PBE0-D3(BJ) run on the gas-phase reaction Hf(MeCp)Br3 → Hf(MeCp)Br2 + Br finished: d_reactant(Hf-Br), leaving ligand = 2.494 Å, summed Wiberg-Mayer bond order to the departing ligand = 1.03, k_rel (relaxed force constant) of the bond undergoing dissociation = 188 N/m, net Bader charge on the leaving group in the reactant = -0.61 e, bond snapping energy (electronic, unrelaxed fragments) = 468 kJ mol⁻¹